Computed values

* amorphous SiOC (9 at.% C, no H, modeled as Si42C10O64), one CH4 molecule, at one cell's lowest site, centred 3.15 Å from the nearest atom of the undisturbed glass, closest contact H to O 2.77 Å: PBE0-D3(BJ) on r2SCAN+rVV10 geometries (remark: not checked against measurements; the glass is a bond-switching model) energy of solution from the gas phase (negative if energetically favourable) -0.38 eV
* OSG (SiCOH) with one methyl group per three Si atoms (modeled as Si30C10O55H30), one He atom, at one cell's lowest site, centred 2.87 Å from the nearest atom of the undisturbed glass, closest contact He to H 2.88 Å: r2SCAN+rVV10 (remark: not checked against measurements; the glass is a bond-switching model) energy of solution from the gas phase (negative if energetically favourable) -0.03 eV, zero-point correction to the dissolution energy 0.02 eV
* nickel monoaluminide [Pm-3m, No. 221], Au at the Ni position (Au_Ni): optB86b-vdW on r2SCAN geometries (remark: not checked against measurements) Au impurity formation energy, referenced to bulk Au and bulk Ni 1.08 eV
* ruthenium monosilicide [Pm-3m, No. 221], one O atom captured by the Si monovacancy, O next to 1 Si, including the vacancy's formation, O taken from H2O with release of H2, removed Si referred to the pure element: PBEsol on rescaled r2SCAN geometries (remark: not checked against measurements) solution energy E_sol excluding zero-point energy 4.18 eV, solution energy with zero-point vibrational energy (ZPVE) evaluated at the r2SCAN level 3.96 eV
* tungsten [Im-3m, No. 229], Ag substitutional (Ag_W): optB86b-vdW on r2SCAN geometries (remark: not checked against measurements) heat of solution of Ag from bulk silver 2.33 eV
* NiSi [Pnma], Ag on Ni's site: PBEsol on r2SCAN geometries (remark: not checked against measurements) Ag impurity formation energy, referenced to bulk Ag and bulk Ni 2.43 eV
* an extra Ga atom in hydrogenated amorphous silicon carbonitride (SiCN:H) with 39% H, charge +2, Fermi level at mid-gap, mean over cells' lowest sites: r2SCAN+rVV10 on r2SCAN geometries (remark: not checked against measurements; the glass is a bond-switching model; charge or spin leaves the guest in some cells) heat of solution relative to bulk Ga 3.82 eV, solution energy referenced to the isolated Ga atom 0.79 eV
* Os [P63/mmc], Mo on Os's site: optB86b-vdW on r2SCAN geometries (remark: not checked against measurements) heat of solution of Mo from bulk molybdenum -0.39 eV
* interstitially incorporated Na in amorphous Al2O3, charge +1, Fermi level at mid-gap, mean over cells' lowest sites: r2SCAN (remark: not checked against measurements; a learned potential made the glass) heat of solution relative to bulk Na -1.55 eV, solution energy referenced to the isolated Na atom -2.63 eV
* an extra In atom in hydrogenated amorphous silicon carbide (SiC:H) with 42% H, charge 0, mean over cells' lowest sites: PBEsol on r2SCAN geometries (remark: not checked against measurements; the glass is a bond-switching model) heat of solution relative to bulk In 2.03 eV, solution energy referenced to the isolated In atom -0.69 eV
* added Mg atom in a-Si:H (H content 10 at.%), charge +2, Fermi level at mid-gap, mean over cells' lowest sites: r2SCAN+rVV10 on r2SCAN geometries (remark: not checked against measurements; a learned potential made the glass; the glass settled further in some cells) heat of solution relative to bulk Mg 0.27 eV, solution energy referenced to the isolated Mg atom -1.55 eV
* densified non-crystalline SiO2, one Ar atom, at one cell's lowest site, centred 2.76 Å from the nearest atom of the undisturbed glass, closest contact Ar to O 2.88 Å: rev-vdW-DF2 on r2SCAN+rVV10 geometries (remark: not checked against measurements; the glass is a bond-switching model) energy of solution from the gas phase (negative if energetically favourable) 0.18 eV
* interstitially incorporated Ir in amorphous Mo2C, relaxed from the largest voids, mean over sites: r2SCAN (remark: not checked against measurements; a learned potential made the glass) heat of solution relative to bulk Ir 0.82 eV
* interstitially incorporated Al in amorphous LaAlO3, charge +1, Fermi level at mid-gap, mean over cells' lowest sites: r2SCAN+rVV10 on r2SCAN geometries (remark: not checked against measurements; a learned potential made the glass) heat of solution relative to bulk Al -0.60 eV, solution energy referenced to the isolated Al atom -4.33 eV
* Sb dissolved interstitially in low-k organosilicate glass (SiCOH) with two CH3 groups for every three Si, charge 0, mean over cells' lowest sites: r2SCAN (remark: not checked against measurements; the glass is a bond-switching model) heat of solution relative to bulk Sb 2.10 eV, solution energy referenced to the isolated Sb atom -0.44 eV
* amorphous Al2O3, one N2 molecule, at one cell's lowest site, centred 1.64 Å from the nearest atom of the undisturbed glass, closest contact N to Al 2.45 Å: r2SCAN on r2SCAN+rVV10 geometries (remark: not checked against measurements; a learned potential made the glass; bonds of the glass change; for the intact gas, which may also react with the glass) energy of solution from the gas phase (negative if energetically favourable) 1.02 eV